First-principles data

1. O$_{2}$ interstitial in amorphous In-Ga oxide with a cation ratio of In:Ga = 3:1, at a site beside a void where it rests at charge 0 as a triplet O2 molecule, with O bonded to no metal, and O bonded to no metal: DFT-r2SCAN (remark: a learned potential made the glass; not checked against measurements, and a related check on crystals missed; one site in one model) defect correlation energy U_eff 0.12 eV
2. H_i at the Si$_{3}$N$_{4}$/GaN interface for both polarities of GaN, 5.4 Å into the GaN from interface 2, the N face, (000-1), of GaN against Si3N4, bonded to 1 Ga + 1 N at charge +1, bonded to 3 Ga at charge -1: DFT-r2SCAN (remark: one site in one model; the H stays a proton, with its electrons on the stack's own atoms; the same calculation in HSE06 missed its lab check) U_eff = E(q+1) + E(q−1) − 2E(q) at q = 0 -1.31 eV
3. oxygen interstitial defect in amorphous In-Ga-Zn oxide of metal composition In:Ga:Zn = 5:1:3, at a site where it rests at charge 0 as a peroxide ion, with O bonded to Zn at 2.02 Å, Zn at 2.10 Å, In at 2.23 Å, and O bonded to Zn at 2.00 Å, In at 2.31 Å: DD-PBE0 (remark: a learned potential made the glass; not checked against measurements, and a related check on crystals missed; a single hole may be bound too weakly; one site in one model) defect correlation energy U_eff -0.35 eV
4. interstitial O in amorphous InGaZnO4 of low density (4.75 g/cm³), at a site where it rests at charge 0 as a peroxide ion, with O bonded to Ga at 1.90 Å, In at 2.28 Å, and O bonded to Zn at 2.15 Å, In at 2.25 Å, In at 2.26 Å: DFT-r2SCAN (remark: a learned potential made the glass; not checked against measurements, and a related check on crystals missed; a single hole may be bound too weakly; one site in one model; includes a lasting rearrangement of the glass) defect correlation energy U_eff -0.33 eV
5. interstitial H near the interface of Si3N4 on Si(001), 4.3 Å into the amorphous Si3N4 from interface 2, bonded to 1 N at charge +1, bonded to 1 Si at charge -1: DFT-HSE06 (remark: one site in one model; this method missed its lab check) U_eff = E(q+1) + E(q−1) − 2E(q) at q = 0 -3.46 eV
6. H_i at the Si$_{3}$N$_{4}$/Al$_{0.25}$Ga$_{0.75}$N interface for both polarities of Al$_{0.25}$Ga$_{0.75}$N, 1.7 Å into the amorphous Si3N4 from interface 1, the metal face, (0001), of Al0.25Ga0.75N against Si3N4, bonded to 1 N at charge +1, bonded to 1 Ga at charge -1: TASK (remark: one site in one model; the defect moves or rebonds away from this site; the H stays a proton, with its electrons on the stack's own atoms; the same calculation in HSE06 missed its lab check) U_eff = E(q+1) + E(q−1) − 2E(q) at q = 0 -1.10 eV
7. interstitial O$_{2}$ in amorphous InGaZnO_x (In:Ga:Zn = 2:3:1), mean over sites beside voids: DFT-HSE06 (remark: a learned potential made the glass; not checked against measurements, and a related check on crystals missed) defect correlation energy U_eff -0.14 eV
8. N vacancy near the interface of SiO$_{2}$ on the polar faces of GaN, 1.3 Å into the GaN from interface 1, the Ga face, (0001), of GaN against SiO2, at a site bonded to 4 Ga: DFT-HSE06 (remark: one site in one model; the defect moves or rebonds away from this site; includes a wider rearrangement of the stack; not converged with the cell's size; this method missed its lab check) U_eff = E(q+1) + E(q−1) − 2E(q) at q = +2 -0.51 eV, U_eff = E(q+1) + E(q−1) − 2E(q) at q = +1 1.25 eV
9. near-interfacial V_O in an amorphous HfO$_{2}$/InGaZnO$_{4}$ bilayer, both layers amorphous, 2.7 Å into the amorphous InGaZnO4 from interface 1, at a site bonded to 1 Ga + 1 In + 1 Zn: TASK (remark: one site in one model; a lower structure may be missing; the same calculation in HSE06 missed its lab check) U_eff = E(q+1) + E(q−1) − 2E(q) at q = +1 -0.57 eV
10. N occupying the oxygen site in amorphous 1:2:1 In-Ga-Zn oxide, at an O site originally bonded to Ga at 1.85 Å, Ga at 1.86 Å, In at 2.22 Å: DFT-r2SCAN (remark: a learned potential made the glass; not checked against measurements, and a related check on crystals missed; a single hole may be bound too weakly; one site in one model; includes a lasting rearrangement of the glass) defect correlation energy U_eff 0.59 eV
11. oxygen interstitial defect in amorphous In-Ga-Zn oxide of metal composition In:Ga:Zn = 2:1:3, at a site where it rests at charge 0 as a peroxide ion, with O bonded to In at 2.09 Å, In at 2.19 Å, and O bonded to In at 2.20 Å, Zn at 2.24 Å: DD-PBE0 (remark: a learned potential made the glass; not checked against measurements, and a related check on crystals missed; a single hole may be bound too weakly; one site in one model) defect correlation energy U_eff -0.30 eV
12. hydrogen interstitial near the heterointerface of an amorphous HfO$_{2}$ film on amorphous SiO$_{2}$, 2.3 Å into the amorphous SiO2 from interface 2, bonded to 1 O at charge +1, bonded to 1 Si at charge -1: DFT-r2SCAN (remark: one site in one model; includes a wider rearrangement of the stack; the H stays a proton, with its electrons on the stack's own atoms; not converged with the cell's size; its depth differs with its charge; the same calculation in HSE06 missed its lab check) U_eff = E(q+1) + E(q−1) − 2E(q) at q = 0 -2.88 eV